Computed values

Calculations on a sheet of In3GaS4 with LDA (remark: doubtful) yield an electron affinity χ of 4.7 eV.

Calculations on a free-standing 2D crystal of 4Hb-tantalum diselenide (4-layer) with rev-vdW-DF2 yield a calculated energy gap of 0.0 eV. Experimentally, bulk TaSe2 (phase not stated) has a band gap of 0 eV (a metal, no gap).

With SevenNet-0 (machine-learned potential), we obtain for a Si_Ge center in tetragonal ThRu2Ge2 [#139] (substitution level 1/10) a substitution energy of -0.6 eV.

Calculations on the (001) facet of monoclinic Nb2WMo2 [#12] (film thickness 8.2 Å) with PBEsol yield a mean density of states in a window of roughly ±0.2 eV centred on E_F of 1.036 states/eV per atom.

Calculations on a slab model of the (11-20) surface of molybdenum monocarbide (~7 Å thick, outermost C replaced by P) with r2SCAN yield a calculated energy gap of 0.0 eV.

With PBE, we obtain for the (11-20) facet of trigonal CdNiO2 [#156] (film thickness 4.9 Å) a magnetic moment per atom of 0.5 μB per atom.

Calculations on monoclinic TaSnS4 [#10] with LDA yield a mean density of states in a window of roughly ±0.2 eV centred on E_F of 0.401 states/eV per atom.

With PET-OMat-S (machine-learned potential), we obtain for the (100) facet of tetragonal BaFe2PAs [#107] (film thickness 5.7 Å) a γ_surf of 1.1 J/m².

With PET-OMat-S (machine-learned potential), we obtain for Cu7AuAg4Sn4 [P-43m] an average volume per atom of 17 A^3/atom.

Calculations on the (001) surface of ReTe2 [Pa-3] (9.8 Å film) with PBEsol yield a ⟨d_NN⟩ of 2.626 Å, a film thickness measured between the outermost atomic centers of 8.106 Å and a minimum atomic pair distance r_min of 2.566 Å.

Calculations on a C_N center in trigonal Li2MnN2 [#164] (4.17% C-doped) with r2SCAN yield a total spin magnetic moment of the cell of 35 μB and a highest spin magnetic moment among all atomic sites of 2.674 μB.

Calculations on a neutral V_In center in chalcopyrite copper indium diselenide (32-site supercell, all Δμ = 0 relative to the elemental phases) with PBEsol yield an energy of formation of 2.3 eV.

With PET-OMat-S (machine-learned potential), we obtain for Co2Sb [P4/nmm] a lowest optical-branch frequency at the BZ center (negative for an imaginary mode) of 92.08 cm-1.

With PBEsol, we obtain for the (100) facet of FeB-type hafnium monosilicide (film thickness 6.8 Å) a γ_surf of 2.7 J/m².

With PBE+D3(BJ), we obtain for a neutral Bi vacancy in CaMg2Bi2 [P-3m1] (30-atom cell, from the pure elements) (remark: doubtful: it includes the strain energy of another functional's geometry) an energy of formation of 3.0 eV.

Calculations on the (100) facet of cubic germanium telluride (film thickness 18.0 Å) with PBEsol yield a calculated energy gap of 0.5 eV. Experimentally, bulk GeTe (R3m) has an optical gap of 0.8 eV (crystalline, approximate absorption edge, probably Burstein-shifted above the true gap).